DFT results

Crystal, Symmetry, Case, Functional, Remark, Result
Co2 Ni1 Ti3, "C2/c, monoclinic", -2.25% [001] uniaxial strain, vdW-DF, -, DOS within ~0.4 eV of E_F 0.726 states/eV per atom
Se3 Si1 Yb4, "P2/c, monoclinic", -, HSE, doubtful, DOS within ~0.4 eV of E_F 0.620 states/eV per atom
Al1 C3 Hf4, "P6_3/mmc, hexagonal", in the Hf4InC3 lattice, LDA, -, DOS within ~0.4 eV of E_F 0.234 states/eV per atom
Se8 Ta1 Ti2 V1, "P-1, triclinic", -, optB88-vdW, -, DOS within ~0.4 eV of E_F 0.507 states/eV per atom; spin polarisation of the electronic states near the Fermi level 39.49 %; maximum local spin moment 1.566 μ_B
Ta3VMn4Co8, Pm-3m, +1.5% biaxial strain in the (111) plane, optB86b-vdW, -, DOS within ~0.4 eV of E_F 0.826 states/eV per atom; spin polarisation of the electronic states near the Fermi level 16.62 %; maximum local spin moment 3.214 μ_B
MnCo2Fe8, C2/m, -, r²SCAN, -, DOS within ~0.4 eV of E_F 0.667 states/eV per atom; spin polarisation of the electronic states near the Fermi level -6.39 %; maximum local spin moment 2.659 μ_B
rhenium ditelluride (ReTe2), "P-6m2, hexagonal", -, LDA, -, DOS within ~0.4 eV of E_F 0.771 states/eV per atom
As3 Hf8 Ir4 P1, "Cm, monoclinic", -, HSE, -, DOS within ~0.4 eV of E_F 0.388 states/eV per atom